M'-YTaO4 (P2/c); CAM-B3LYP; median optical transition energy: 14.09 eV
tetragonal Al₃Ag₅ (#107), Li-for-Ag substitution (Li_Ag) (site 2 of 4), 5% Li doping; HSE06 hybrid DFT; DOS near EF (about ±0.4 eV): 0.186 states/eV per atom
In6Bi2SbSe3 (C2/m); DFT (PBEsol); crystal density: 7.575 g/cm^3; average nearest-neighbor distance: 2.955 Å; a: 13.28 Å; length of lattice vector b: 6.014 Å; cell parameter along the c axis: 8.453 Å; interaxial angle β in the conventional cell: 107.9 °
chalcopyrite InCuTe₂, Al-for-In substitution (Al_In), substituted fraction x = 1/8; HSE06 hybrid DFT; substitution energy: -0.28 eV
rhombohedral BiIn₅ (10-10) surface (#155), 6.6-Å-thick slab; HSE12s (remark: doubtful: the cells may differ in a second way, such as a distortion that only some of them made, so their differences needn't come from the stated change); vacuum work function: 3.97 eV
rhombohedral Hf₂C (11-20) surface (#166), 8.2-Å-thick slab; PET-OMAD-S (machine-learned potential); surface energy per unit area: 2.58 J m-2
hexagonal RuY₆Sb₂ (#189), neutral Ru self-interstitial (Ruᵢ), supercell size: 27 atoms; vdW-DF; DOS near EF (about ±0.4 eV): 0.875 states/eV per atom
PdNi6 (R-3m); vdW-DF2; DOS near EF (about ±0.4 eV): 1.519 states/eV per atom; electron spin polarization in an energy window around EF: -57.56 %; maximum spin magnetic moment on a single atom: 0.646 μB